According to r2SCAN, Nb₄InGeN₂ in P-6m2 has a phonon-limited resistivity at 300 K of 47 μΩ cm. According to r2SCAN, Tl₃InP₂Bi₂ in C2 has a density of states within about 0.4 eV of the Fermi level of 0.122 states/eV per atom, a highest zone-centre vibration of the computed cell of 288.3 cm⁻¹ and an energy of mixing from In2PBi and Tl2PBi in the I-42d structure of 2.38 meV/atom. At the PBEsol level, Ti₂TaAl₅ in I4/mmm shows an elastic constant C33 of 208.3 GPa, an elastic constant C44 of 109.3 GPa, a Poisson's ratio (Hill average) of 0.242, a longitudinal speed of sound in a polycrystal of 6.559 km/s, a transverse speed of sound in a polycrystal of 3.824 km/s and an elastic Debye temperature of 504.8 K. According to r2SCAN+D3(BJ)-ATM, ordered Ca₂PCl₀.₅I₀.₅ in R-3m has a lowest optical phonon at the zone centre (negative if imaginary) of 56.33 cm⁻¹, a mean electronic relative permittivity of 5.226, a long-wavelength refractive index (mean over directions) of 2.286 and a birefringence (extraordinary less ordinary index) of -0.144. According to AM05, Ca₃MgAg₂ in P4/mmm has a formation energy of -0.2 eV per atom. According to r2SCAN, HfSH2 in R3m has a formation energy of -1.0 eV per atom. According to HSE06, Ni2CuAl3 in Cmmm has a lowest optical phonon at the zone centre (negative if imaginary) of 78.03 cm⁻¹. According to PBEsol, MgYZn4 in P6/mmm (remark: without LO-TO splitting) has a highest zone-center phonon of 245 cm⁻¹. According to MACE-MPA-0 (machine-learned potential), Cs₂CdZrO₄ in I-4 has a volume of 23 Å³ per atom. At the PBEsol level, ordered LiMgSb₀.₅P₀.₅ in P4mm (remark: without LO-TO splitting) shows a highest zone-center phonon of 370 cm⁻¹. According to HSE06, RbLiZnTe2 in P3m1 has a theoretical band gap of 1.6 eV. At the HSE06 level, IrPd₅As in P4/mmm (remark: doubtful: it includes the strain energy of another functional's geometry) shows a formation energy of -0.2 eV per atom. According to optB86b-vdW, Sb₂S₂Se in R-3m has an electron effective mass of 0.17 electron masses. At the rSCAN level, CuSn₂ in Fm-3m shows a formation energy of 0.1 eV per atom. According to MS0, HfZr₂SiO₈ in I-42m has a hole mass (harmonic mean over directions) of 2.102 m_e and an energy of mixing from Zr3SiO8 and Hf3SiO8 in the I-42m structure of 1.991 meV/atom. According to r2SCAN, Sc₃Co₆In₂Ga in C2/m has a volume of 14 Å³ per atom.